{"formula": "tungsten molybdenum chromium carbide WMo₂CrC₄", "sg": "Cm, No. 8", "xc": "DFT-LDA", "density of states within about 0.4 eV of the Fermi level [states/eV per atom]": 0.262}
{"formula": "In₄Ga₂N₃As₃", "sg": "P3m1, No. 156", "case": "under biaxial strain of +0.75% in the (0001) plane", "xc": "HSE06 hybrid DFT", "density of states within about 0.4 eV of the Fermi level [states/eV per atom]": 0.084}
{"formula": "titanium chromium nitride Ti₃CrN₂", "sg": "Imma, No. 74", "xc": "DFT (PBEsol)", "density of states within about 0.4 eV of the Fermi level [states/eV per atom]": 0.714, "spin polarisation near the Fermi level [%]": 12.72, "largest spin moment on one atom [μB]": 0.752}
{"formula": "Sc6SnGeS4", "sg": "C2/m", "xc": "HSEsol", "density of states within about 0.4 eV of the Fermi level [states/eV per atom]": 0.406}
{"formula": "copper chromium telluride CuCrTe₂", "sg": "Cm, No. 8", "xc": "DFT (PBEsol)", "remark": "not the ground state", "density of states within about 0.4 eV of the Fermi level [states/eV per atom]": 0.349, "largest spin moment on one atom [μB]": 2.736}
{"formula": "Cr-Fe-Co compound Cr₃FeCo₄", "sg": "I4/mmm, No. 139", "xc": "DFT-LDA", "remark": "doubtful", "density of states within about 0.4 eV of the Fermi level [states/eV per atom]": 1.241, "spin polarisation near the Fermi level [%]": -0.20, "largest spin moment on one atom [μB]": 0.974}
{"formula": "CaMgTi4O8", "sg": "Amm2", "xc": "DFT-LDA", "density of states within about 0.4 eV of the Fermi level [states/eV per atom]": 0.428}
{"formula": "titanium cobalt silicide TiCoSi", "sg": "Pnma, No. 62", "case": "external pressure of 8 GPa", "xc": "MN15-L", "density of states within about 0.4 eV of the Fermi level [states/eV per atom]": 0.676}